First-principles data

V2H [P42/mnm]; r2SCAN; net magnetization 0.00 μB/atom
FeRuSi₂ [No. 225]; r2SCAN; net magnetization 0.00 μB/atom
arsenic(III) telluride [No. 164]; r2SCAN+D4; net magnetization 0.00 μB/atom
Cs₃CoFeO₅ [No. 11]; r2SCAN+U; net magnetization 0.00 μB/atom
Ba₂AuBi₆ [No. 225]; r2SCAN+rVV10; net magnetization 0.00 μB/atom
EuPaO4 [I41/amd]; r2SCAN (remark: the magnetic order is undecided); net magnetization 1.00 μB/atom
FeGeOsO₆ [No. 149]; r2SCAN+U; net magnetization 0.22 μB/atom
GdRhO3 [Pnma]; r2SCAN; net magnetization 0.00 μB/atom
RaNiMn2O6 [Cm]; r2SCAN (remark: the magnetic order is undecided); net magnetization 0.40 μB/atom
TmNiSi₂ [No. 63]; PBE (remark: 4f moments left out); net magnetization 0.00 μB/atom
perovskite bismuth indate [No. 33]; r2SCAN; net magnetization 0.00 μB/atom
La₂BiTeI [No. 160]; r2SCAN+rVV10; net magnetization 0.00 μB/atom
Tl₂AgTaS₄ [No. 15]; r2SCAN+rVV10; net magnetization 0.00 μB/atom
BaRhAs [No. 198]; r2SCAN; net magnetization 0.00 μB/atom
LiTlSe₂ [No. 115]; r2SCAN; net magnetization 0.00 μB/atom
AgBe₃AlTe₅ [No. 1]; HSE06; net magnetization 0.00 μB/atom
sodium trifluorostannate [No. 161]; HSE06+D3; net magnetization 0.00 μB/atom
LiAlSiO₄ [No. 7]; PBE; net magnetization 0.00 μB/atom
NaTl₂BiF₆ [No. 15]; r2SCAN+rVV10; net magnetization 0.00 μB/atom
W₇Al [No. 123]; r2SCAN; net magnetization 0.00 μB/atom
HfVMoN [No. 129]; r2SCAN; net magnetization 0.32 μB/atom
Li₂MgMnN₂ [No. 129]; r2SCAN; net magnetization 0.00 μB/atom
CoFeSiO₄ [No. 36]; r2SCAN+U; net magnetization 0.00 μB/atom
CsBeAlAs₂ [No. 119]; r2SCAN+rVV10; net magnetization 0.00 μB/atom
Li₆CCl₂ [No. 71]; r2SCAN; net magnetization 0.00 μB/atom
Na₇Pd₃Pb₅ [No. 157]; r2SCAN; net magnetization 0.02 μB/atom
SiS₂OF₆ [No. 1]; r2SCAN+D4; net magnetization 0.00 μB/atom
Sr₃Cr₁₀O₁₆ [No. 25]; r2SCAN+U (remark: the magnetic order is undecided); net magnetization 0.00 μB/atom
BaLaMgTaO₆ [No. 216]; HSE06; net magnetization 0.00 μB/atom
Al₂SiO₄F₂ [No. 11]; PBE; net magnetization 0.00 μB/atom
Rb₂AsTe₂ [No. 2]; r2SCAN+rVV10; net magnetization 0.00 μB/atom
Sr₄Bi₂O [No. 139]; r2SCAN+rVV10; net magnetization 0.00 μB/atom